O on N's site with added H near the interface of pseudomorphic Al0.25Ga0.75N on GaN(0001), 3.4 Å into the Al0.25Ga0.75N from interface 1, the Ga face, (0001), of GaN against Al0.25Ga0.75N
functional: HSE06
remark: one site in one model; its depth differs with its charge; not checked against measurements
binding energy (positive if bound) relative to interstitial H 5.0 Å into the Al0.25Ga0.75N (Fermi level at the VBM of GaN): -0.19 eV
binding energy (positive if bound) relative to interstitial H 5.0 Å into the Al0.25Ga0.75N (Fermi level at mid-gap of GaN): -0.19 eV